- hydroxylated monoclinic HfO2(-111) with terminal and bridging OH densities of 2.3 and 2.3 nm⁻² respectively, band of the skeletal bend at S bonded to C and three O (the lower in wavenumber of 2 such; 2 modes per cell) at the reacting site after the step OH* + MeSO3H → O3SMe* + H2O, 1.3 nm² cell: PBEsol (remark: not checked against measurements; the product may have lower forms; rough, from few k-points) in-plane IR intensity per cell (x + y) 33 km/mol
- protonolysis channel of the gas-phase InCl3 + CH3CH(CH3)OH reaction leading to In(CH3CH(CH3)O)Cl2 + HCl: ωB97X-D3(BJ) d(In-Cl) for the reacting bond of reactant 1 2.28 Å, first-reactant Mayer bond order for the In–Cl bond that undergoes reaction 1.06, Hirshfeld charge q_In in reactant 1 0.67 e, separation between the H and O atoms of the second reactant's reacting bond 0.96 Å, Mayer bond order of the reacting H-O bond in the second reactant 0.98